dimerized Si(100)-(2×1) slab bearing one OH per dimer along one side of the row and one H per dimer along the other, reaction Si-H* + Ru(EtCp)2 → Si-Ru(EtCp)* + EtCpH (Ru(EtCp)2 = bis(ethylcyclopentadienyl)ruthenium) at a full inhibitor layer of (dimethylamino)trimethylsilane (bound by SiMe3(NMe2) + H* → SiC3H9* + C2H7N; 3.4 per nm²), 1.18 nm² supercell by rev-vdW-DF2//r2SCAN+rVV10 (remark: not checked against measurements; from a constrained structure, not a true saddle) => energy of the transition state with respect to the separated reactants 7.10 eV
lone rhodium adatom on Rh(110) by transition-state theory on PBEsol (remark: the same calculation in r2SCAN+rVV10 missed its lab check on barriers; functionals disagree on its spin) => k_hop per path along the easiest direction (T = 25 °C) 230 s⁻¹, k_hop per path along the easiest direction (T = 100 °C) 22000 s⁻¹, k_hop per path along the easiest direction (T = 250 °C) 3.8e+06 s⁻¹, k_hop per path along the easiest direction (T = 400 °C) 6.5e+07 s⁻¹
isolated neutral Cr–La atom pair, collision treated classically, repulsive wall only, lowest state found, as a function of relative translational energy by scalar-relativistic PBE0 (remark: not checked against measurements) => transport cross section at 100 eV 4.19 Å², transport cross section at 300 eV 2.69 Å², transport cross section at 1000 eV 1.48 Å², transport cross section at 3000 eV 0.782 Å²
ionizing collision of an electron with a free ZnI molecule yielding Zn + I⁺ + 2e by CCSD(T)//ωB97X-D3(BJ) (remark: not checked against measurements) => E_th (thermochemical, 0 K) 11.27 eV
platinum in #225, freestanding [110]-oriented nanowire, 1.26 nm in diameter,, 23 atoms per unit cell by GGA-PBEsol => density of states at the Fermi level 1.59 states/(eV atom)
gaseous MoO2(OH)⁺, singlet, cation of: hydroxodioxomolybdenum by ωB97X-D3(BJ) => ZPVE 0.536 eV, harmonic wavenumber of the lowest-frequency vibration 223 cm-1, highest ν_harm 3807 cm-1
zinc-blende aluminium antimonide, V_Al, q = -3, no scattering by free electrons or holes by r2SCAN + T-matrix and Boltzmann transport (remark: this method missed its lab check on dopants that give free carriers; the defect's scattering is probably a little low; the change in the bonds probably reaches beyond the atoms calculated; a lower structure may have been missed; this charge state may not be the stable one) => lattice thermal conductivity κ_L (300 K, 1e17 defects/cm³) 62.4 W m-1 K-1, 300 K lattice thermal conductivity at a defect density of 1E18 cm-3 58.9 W m-1 K-1, phonon contribution to the thermal conductivity at 300 K with 1 × 10¹⁹ defects per cm³ 42.9 W m-1 K-1, κ_ph (T = 300 K, N_def = 1 × 10²⁰ cm⁻³) 18.5 W m-1 K-1, lattice thermal conductivity κ_L (300 K, 1e21 defects/cm³) 6.25 W m-1 K-1
O vacancy in a-InGaZnO4, N = 168 atoms, sample 5 by DD-PBE0 (remark: a learned potential made the glass; not checked against measurements; corrected for the glass's own relaxation) => (+2/0) charge transition level below the conduction band minimum, between the most stable site of each charge state 0.22 eV
Al-Ir compound Al3Ir in #194, point defect V_Al, Al site, Wyckoff position 4f by r²SCAN (remark: the lattice has imaginary phonons in one or more functionals; a host atom left its site as it relaxed) => defect relaxation volume (192-site supercell) -1.6 Å³, minimum distance between the vacant lattice site and Al 2.06 Å
Ca-Ga-Al compound CaGa2Al2 in #139, r2SCAN-optimized geometry by PBEsol + Boltzmann transport with a constant mean free path (remark: the same calculation in r2SCAN missed its lab check; the mean Hall coefficient's sign depends on the scattering that is assumed; so anisotropic that a polycrystal's value can lie far from the mean) => effective carrier density derived from the magnitude of the averaged Hall coefficient at 295 K 15.6 ×10²² cm⁻³, μ_H(295 K) per nm of mean free path 0.235 cm²/(V s)
amorphous multicomponent oxide with In, Ga and Zn cations in a mole ratio of 2:1:1, In atom (neighbours O at 2.04, 2.08, 2.10 and 2.34 Å; H at 1.88 Å; nearest metal Ga at 3.14 Å; 1.88 Å from the defect) at an O vacancy holding two H (charge +2; as one H on metal and a hydroxyl; the missing O was bonded to 4 In; nearest metals In at 2.0 Å, In at 2.3 Å, In at 2.4 Å, In at 2.7 Å and In at 3.6 Å) by LAK on r2SCAN geometries (remark: such values missed their lab check, which had only other elements; a learned potential made the glass) => ¹¹⁵In quadrupolar coupling constant C_Q -142 MHz, electric-field-gradient (EFG) asymmetry η 0.56
one O atom on free-standing pristine monolayer 1H-MoS2, at the transition state for passing through by r2SCAN+rVV10 (remark: bonds of the sheet break open) => theoretical zone-center energy gap in a periodic sheet of 81 atoms 0.88 eV
clean (0001) face of Al2O3 in the alpha phase, surface O atom (bonded to 3 Al, and to Hf of the adsorbate; level with the adsorbate-free surface's top heavy atom; one of 3 alike) beside intact adsorbed Hf(NEtMe)4, adsorbed at an areal density of 0.73/nm² by r2SCAN on r2SCAN+rVV10 geometries => O Bader charge (ground state) -1.62 e, O Bader charge (core-hole state, incl. hole charge) -0.94 e, initial-state ΔBE(O 1s) range across like atoms (max − min) 0.08 eV
Ca/h-BN free-standing monolayer with a pentagon-heptagon grain boundary, tilt angle 21.8°, homoelemental B-B bonds (one Ca atom), as-landed position, atom supplied from below by r2SCAN+rVV10 => Q_B(Ca) 0.85 e, Hirshfeld-partitioned spin magnetization on Ca 0.51 Bohr magnetons, total magnetization 0 Bohr magnetons, nearest-neighbor Ca–B distance 2.50 Å
gas-phase reaction Si(OMe)4 + H2O → Si(OH)(OMe)3 + MeOH by r2SCAN-D4//PBE0-D3(BJ) (remark: not checked against measurements; the barrier from the reactants' complex may be much higher) => ΔH^‡ at 298 K for one step, referenced to isolated reactants 76.7 kJ/mol
gas-phase dissociation GeEt3 → GeEt2 + C2H5 by ωB97M-V//ωB97X-D3(BJ) (remark: not checked against measurements) => D_0 1.88 eV
ruthenium monoaluminide in #221, Ga substituting for Al at the (112) antiphase boundary, shift vector 1/2[11-1], laterally offset from the ideal fault structure by RPBE on r2SCAN geometries (remark: not checked against measurements) => segregation energy at the site closest to the fault plane (negative = bound) -0.127 eV
Σ83 (735)[11-2] symmetric tilt grain boundary in bcc Mo by PBEsol + Landauer transport (remark: the same calculation in r2SCAN missed its lab check) => specific resistance (resistance × area) 0.784 fΩ m², electron reflection coefficient R (mean) 49.2 %, Landauer conductance divided by cross-sectional area 0.6280 ×10¹⁵ S/m²
amorphous multicomponent oxide with In, Ga and Zn cations in a mole ratio of 2:1:2, O atom (bonded to 1 In and 3 Zn; 3.20 Å from the defect) at interstitial H (charge +1; as a hydroxyl; nearest metals Ga at 2.4 Å, In at 2.4 Å, In at 2.7 Å, Zn at 2.8 Å and Zn at 3.0 Å) by r²SCAN (remark: such values missed their lab check; a learned potential made the glass) => electric quadrupole coupling constant C_Q of the O-17 nucleus -2.40 MHz, electric-field-gradient (EFG) asymmetry η 0.55
reactant complex of the gas-phase reaction Ru(cyclo[CHCHCHCHN])(EtCp) + Si(NH2)4 → Ru(NHSi(NH2)3)(EtCp) + cyclo[CHCHCHCHNH], singlet; second reactant: a molecular model of an amino group; surface modeled: silicon nitride by PW6B95-D3(BJ)//ωB97X-D3(BJ) (remark: not checked against measurements) => enthalpy relative to the separated reactants at 298 K -27.1 kJ/mol
the gas-phase dissociative electron attachment e⁻ + AlCl2(NC4H8) → AlCl(NC4H8) + Cl⁻, ligand: pyrrolidino by r2SCAN-D4//ωB97X-D3(BJ) (remark: not checked against measurements) => E_th (thermochemical, 0 K) 1.44 eV
SiH3OH adsorbed on Si-terminated Mo5Si3(110) by r2SCAN+rVV10//rev-vdW-DF2 (remark: the same calculation in rev-vdW-DF2 missed its lab check) => adsorption energy, with more negative values meaning stronger binding -1.52 eV, ΔE_f (vs. H2O(g), SiH4(g), H2(g)) -2.20 eV
amorphous multicomponent oxide with In, Ga and Zn cations in a mole ratio of 3:1:2, O atom (bonded to 1 In, 1 Ga and 1 Zn at 1.82 to 2.25 Å), non-defective cell, melt-quench realization 4 by r²SCAN (remark: such values missed their lab check; a learned potential made the glass) => electric quadrupole coupling constant C_Q of the O-17 nucleus 5.18 MHz, electric-field-gradient (EFG) asymmetry η 0.45
cleavage of nitrogen from surface-bound CHCHN, with C2H2 and N both staying adsorbed, on NiSi2(111) terminated by silicon by optB88-vdW//rev-vdW-DF2 (remark: the same calculation in rev-vdW-DF2 missed its lab check; the surface itself rearranges) => activation barrier relative to the adsorbed reactant 1.86 eV
electron-attachment-induced NH3 loss from gas-phase SiF4(NH3) giving SiF4⁻ by CCSD(T)//ωB97X-D3(BJ) (remark: not checked against measurements) => E_th (thermochemical, 0 K) 0.77 eV
amorphous ternary oxide containing indium and zinc in a mole ratio of 5 to 1, metal atom (of those within 4 Å) whose 1s level changes most at an O vacancy (charge +2) by LAK ΔSCF on r2SCAN geometries (remark: not checked against measurements; a learned potential made the glass; without the cell's charged background, about 0.2 eV higher per unit of positive charge; some sites aren't minima in HSE06; some sites include a lasting rearrangement of the glass) => site-averaged In 3d CLS (7 In sites, site BE minus mean In BE in the defect-free film) 0.39 eV, In 3d binding energy minus its mean value in the defect-free film (minimum over 7 In sites) -0.13 eV, In 3d core-level binding energy shift relative to the In average in the defect-free film (maximum over 7 sites where the atom is In) 0.61 eV
aniline adsorbed on α-cristobalite SiO2(101) with 4.9 F per nm², associative (non-dissociative) adsorption at 0.61 nm⁻² by RPBE-D3//r2SCAN+rVV10 (remark: not checked against measurements) => E_ad (negative values indicate attraction to the surface) -0.44 eV
4H-SiC in P63mc, Si on C's site next to interstitial N, 4H polytype, charge +1, on the C site with 4 Si at 1.88 to 1.90 Å by r²SCAN (remark: such values missed their lab check; the frozen core may make Si's shifts 10 to 20% too large) => defect-induced change in the 2p binding energy of one silicon atom 3.4 Å from the center of the defect (initial-state model, relative to the perfect crystal) 0.71 eV, defect-induced change in the 2p binding energy of one silicon atom 3.6 Å from the center of the defect (initial-state model, relative to the perfect crystal) 0.34 eV, defect-induced change in the 2p binding energy of one silicon atom 3.7 Å from the center of the defect (initial-state model, relative to the perfect crystal) 0.46 eV, defect-induced change in the 2p binding energy of one silicon atom 4.3 Å from the center of the defect (initial-state model, relative to the perfect crystal) 1.09 eV
Al(C2H5)I2 on Al-terminated γ-TiAl(110) by detailed balance with unit sticking on RPBE//rev-vdW-DF2 (remark: the same calculation in rev-vdW-DF2 missed its lab check on binding energies; some starts fell apart, so it may be short-lived) => log10 k_des (s⁻¹) at 200 °C 8.2, log10 k_des (s⁻¹) at 300 °C 9.8, log10 k_des (s⁻¹) at 400 °C 10.9
clean GaAs(001)-β2(2×4), reaction H2(g) → H* + H* (dissociative adsorption) at the two atoms of one dimer (bare As and bare As), top-layer dimer, 2.55 nm² cell by r2SCAN+rVV10 (remark: not checked against measurements) => reactant adsorption energy (negative if bound) -0.08 eV, reaction energy relative to the separated reactants 1.02 eV
gas-phase dissociative ionization e⁻ + HfCp2(OH)2 → HfCp2(OH) + OH⁺ + 2 e⁻ by r2SCAN-D4//ωB97X-D3(BJ) (remark: not checked against measurements) => E_th (thermochemical, 0 K) 17.72 eV
aqueous [Cr(C3H4N2)(OH)(H2O)4]²⁺, octahedral, quartet, ligand bound by 1 ring N, protonated at ring N; ligand, in any protonation state: pyrazole by B3LYP-D4/C-PCM with no outer waters => internuclear distance between the most positively charged H and the O bonded to it 0.973 Å, vibrational ZPE 491.9 kJ/mol, Cr coordination number 6